Task: estimate the ωB97X-D3(BJ) result for the gas-phase silylation Ir(acac)(cod) + SiH4 → Ir(SiH3)(cod) + Hacac (Hacac: acetylacetone (enol), acac: acetylacetonate, cod: 1,5-cyclooctadiene).
Answer: S(TS) − ΣS(isolated starting reactants) at 298 K and 1 bar for step 2 of 2 on the singlet path -142.3 J/(mol K) and zero-point energy contribution to the transition-state enthalpy relative to the separated reactants (singlet pathway, step 2 of 2) 0.8 kJ/mol

Q: What does ωB97X-D3(BJ) give for the gas-phase ligand exchange NiCp2 + AlH3 → NiHCp + AlH2Cp?
A: The transition-state entropy at 298 K and 1 bar (relative to the separated reactants, triplet path, step 1 of 2) is -134.7 J/(mol K) and the zero-point contribution to the transition-state enthalpy (relative to the separated reactants, triplet path, step 1 of 2) is 7.5 kJ/mol.

Task: estimate the ωB97X-D3(BJ) result for the gas-phase reaction Al(CH3CH(CH3)O)(CH3)2 + SiH(OSiH3)3 → Al(Si(OSiH3)3)(CH3)2 + CH3CH(CH3)OH (second reactant: a molecular model of a hydride; surface modeled: silica) (remark: another of the model's groups binds in the highest saddle, which may lie too low).
Answer: S(TS) − ΣS(isolated starting reactants) at 298 K and 1 bar for step 2 of 2 on the singlet path -214.5 J/(mol K) and zero-point energy contribution to the transition-state enthalpy relative to the separated reactants (singlet pathway, step 2 of 2) 8.4 kJ/mol

Q: What does ωB97X-D3(BJ) give for the gas-phase oxidative addition RhCl(CO) + SiH2Cl2 → Rh(SiH2Cl)Cl2(CO)?
A: The S(TS) − ΣS(isolated starting reactants) at 298 K and 1 bar for step 2 of 2 on the singlet path is -174.7 J/(mol K) and the zero-point energy contribution to the transition-state enthalpy relative to the separated reactants (singlet pathway, step 2 of 2) is 3.5 kJ/mol.

Q: What does ωB97X-D3(BJ) give for the vapor-phase conversion of NbI5 and AlH(CH3)2 into NbHI4 and Al(CH3)2I by exchange of ligands?
A: The S(TS) − ΣS(isolated starting reactants) at 298 K and 1 bar for step 2 of 2 on the singlet path is -194.6 J/(mol K) and the zero-point energy contribution to the transition-state enthalpy relative to the separated reactants (singlet pathway, step 2 of 2) is 10.8 kJ/mol.

Q: What does ωB97X-D3(BJ) give for the reaction MoF5(g) + Si2H6(g) → Mo(SiH3)F4(g) + SiH3F(g)?
A: The transition-state entropy at 298 K and 1 bar (relative to the separated reactants, doublet path) is -184.9 J/(mol K) and the zero-point contribution to the transition-state enthalpy (relative to the separated reactants, doublet path) is 12.2 kJ/mol.

Task: estimate the ωB97X-D3(BJ) result for the vapor-phase conversion of Al(C2H5)3 and AlH3 into AlH(C2H5)2 and AlH2(C2H5) by exchange of ligands.
Answer: S(TS) − ΣS(isolated starting reactants) at 298 K and 1 bar for step 2 of 2 on the singlet path -157.6 J/(mol K) and zero-point energy contribution to the transition-state enthalpy relative to the separated reactants (singlet pathway, step 2 of 2) 14.0 kJ/mol

Task: estimate the ωB97X-D3(BJ) result for the reaction Ir(CH2CHCH2)(CO)3(g) + Si2H6(g) → Ir(SiH3)(CO)3(g) + SiH3CH2CHCH2(g).
Answer: S(TS) − ΣS(isolated starting reactants) at 298 K and 1 bar for step 2 of 2 on the singlet path -168.9 J/(mol K) and zero-point energy contribution to the transition-state enthalpy relative to the separated reactants (singlet pathway, step 2 of 2) 5.6 kJ/mol

Task: estimate the ωB97X-D3(BJ) (ωB97X-V for some structures) result for the gas-phase oxidative addition MoCp(CO)(NO) + CH4 → MoH(CH3)Cp(CO)(NO).
Answer: S(TS) − ΣS(isolated starting reactants) at 298 K and 1 bar for step 2 of 2 on the singlet path -146.3 J/(mol K) and zero-point energy contribution to the transition-state enthalpy relative to the separated reactants (singlet pathway, step 2 of 2) -1.0 kJ/mol

Task: estimate the ωB97X-D3(BJ) result for the gas-phase reaction HN(CH3)2 + Si(OCH3)(OSiH3)3 → CH3OH + Si(OSiH3)3(N(CH3)2) (second reactant: a molecular model of a methoxy group; surface modeled: silica).
Answer: S(TS) − ΣS(isolated starting reactants) at 298 K and 1 bar for step 2 of 2 on the singlet path -235.0 J/(mol K) and zero-point energy contribution to the transition-state enthalpy relative to the separated reactants (singlet pathway, step 2 of 2) 3.4 kJ/mol

Task: estimate the ωB97X-D3(BJ) result for the gas-phase ligand exchange Ru(EtCp)(dmpd) + AlH3 → RuH(dmpd) + AlH2(EtCp) (dmpd: 2,4-dimethylpentadienyl).
Answer: S(TS) − ΣS(isolated starting reactants) at 298 K and 1 bar for step 1 of 2 on the singlet path -165.2 J/(mol K) and zero-point energy contribution to the transition-state enthalpy relative to the separated reactants (singlet pathway, step 1 of 2) 7.4 kJ/mol

Task: estimate the ωB97X-D3(BJ) result for the gas-phase allyl/hydride exchange Ni(C3H5)Cp + BH3 → Ni(H)Cp + BH2CH2CHCH2.
Answer: S(TS) − ΣS(isolated starting reactants) at 298 K and 1 bar for step 1 of 2 on the singlet path -137.6 J/(mol K) and zero-point energy contribution to the transition-state enthalpy relative to the separated reactants (singlet pathway, step 1 of 2) 7.6 kJ/mol

Q: What does ωB97X-D3(BJ) give for the gas-phase ligand exchange CoCp2 + AlH3 → CoHCp + AlH2Cp?
A: The transition-state entropy at 298 K and 1 bar (relative to the separated reactants, doublet path, step 1 of 2) is -146.5 J/(mol K) and the zero-point contribution to the transition-state enthalpy (relative to the separated reactants, doublet path, step 1 of 2) is 8.9 kJ/mol.

Q: What does ωB97X-D3(BJ) give for the vapor-phase conversion of HfCl4 and Al(C2H5)3 into Hf(C2H5)Cl3 and Al(C2H5)2Cl by exchange of ligands?
A: The S(TS) − ΣS(isolated starting reactants) at 298 K and 1 bar for step 2 of 2 on the singlet path is -184.1 J/(mol K) and the zero-point energy contribution to the transition-state enthalpy relative to the separated reactants (singlet pathway, step 2 of 2) is 5.1 kJ/mol.

Task: estimate the ωB97X-D3(BJ) result for the gas-phase reaction WCl5 + Si(OCH3)(OSiH3)3 → W(OSi(OSiH3)3)Cl4 + CH3Cl (second reactant: a molecular model of a methoxy group; surface modeled: silica).
Answer: transition-state entropy at 298 K and 1 bar (relative to the separated reactants, doublet path, step 1 of 2) -210.6 J/(mol K) and zero-point contribution to the transition-state enthalpy (relative to the separated reactants, doublet path, step 1 of 2) -8.8 kJ/mol

Task: estimate the ωB97X-D3(BJ) result for the gas-phase oxidative addition Ru(C2H5)Cp(CO) + CH4 → RuH(C2H5)(CH3)Cp(CO).
Answer: S(TS) − ΣS(isolated starting reactants) at 298 K and 1 bar for step 2 of 2 on the singlet path -142.8 J/(mol K) and zero-point energy contribution to the transition-state enthalpy relative to the separated reactants (singlet pathway, step 2 of 2) 3.9 kJ/mol

Q: What does ωB97X-D3(BJ) give for the gas-phase ligand exchange IrF6 + Al(CH3)3 → Ir(CH3)F5 + Al(CH3)2F?
A: The transition-state entropy at 298 K and 1 bar (relative to the separated reactants, quartet path, step 2 of 2) is -144.5 J/(mol K) and the zero-point contribution to the transition-state enthalpy (relative to the separated reactants, quartet path, step 2 of 2) is 0.8 kJ/mol.

Task: estimate the ωB97X-D3(BJ) result for the gas-phase protolysis Pt(CH3)3Cp + HCl → Pt(CH3)2CpCl + CH4.
Answer: S(TS) − ΣS(isolated starting reactants) at 298 K and 1 bar for step 2 of 2 on the singlet path -155.9 J/(mol K) and zero-point energy contribution to the transition-state enthalpy relative to the separated reactants (singlet pathway, step 2 of 2) 10.9 kJ/mol

Q: What does ωB97X-D3(BJ) give for the gas-phase silylation IrCp(CO)2 + SiH4 → Ir(SiH3)(CO)2 + CpH?
A: The S(TS) − ΣS(isolated starting reactants) at 298 K and 1 bar for step 1 of 2 on the singlet path is -141.4 J/(mol K) and the zero-point energy contribution to the transition-state enthalpy relative to the separated reactants (singlet pathway, step 1 of 2) is 1.6 kJ/mol.

Q: What does ωB97X-D3(BJ) give for the gas-phase ligand exchange BCl3 + AlH(CH3)2 → BHCl2 + Al(CH3)2Cl?
A: The S(TS) − ΣS(isolated starting reactants) at 298 K and 1 bar for step 2 of 2 on the singlet path is -162.0 J/(mol K) and the zero-point energy contribution to the transition-state enthalpy relative to the separated reactants (singlet pathway, step 2 of 2) is 11.3 kJ/mol.

Task: estimate the ωB97X-D3(BJ) result for the gas-phase addition reaction of MoO2Br2 with HCHO giving Mo(HCOO)(OH)Br2.
Answer: transition-state entropy at 298 K and 1 bar (relative to the separated reactants, triplet path, step 1 of 2) -146.5 J/(mol K) and zero-point contribution to the transition-state enthalpy (relative to the separated reactants, triplet path, step 1 of 2) 4.7 kJ/mol

Q: What does ωB97X-D3(BJ) give for the abstraction HfI4(g) + H(g) → HfI3(g) + HI(g)?
A: The transition-state entropy at 298 K and 1 bar (relative to the separated reactants, doublet path) is -63.1 J/(mol K) and the zero-point contribution to the transition-state enthalpy (relative to the separated reactants, doublet path) is 12.0 kJ/mol.

Q: What does ωB97X-D3(BJ) give for the gas-phase ligand exchange Cu(iPr-amd) + AlCl3 → CuCl + Al(iPr-amd)Cl2 (iPr-amd: N,N'-diisopropylacetamidinate)?
A: The S(TS) − ΣS(isolated starting reactants) at 298 K and 1 bar for step 2 of 2 on the singlet path is -207.8 J/(mol K) and the zero-point energy contribution to the transition-state enthalpy relative to the separated reactants (singlet pathway, step 2 of 2) is 6.5 kJ/mol.

Task: estimate the ωB97X-D3(BJ) result for the gas-phase ligand exchange BCl3 + AlH3 → BHCl2 + AlH2Cl.
Answer: S(TS) − ΣS(isolated starting reactants) at 298 K and 1 bar for step 2 of 2 on the singlet path -135.5 J/(mol K) and zero-point energy contribution to the transition-state enthalpy relative to the separated reactants (singlet pathway, step 2 of 2) 13.8 kJ/mol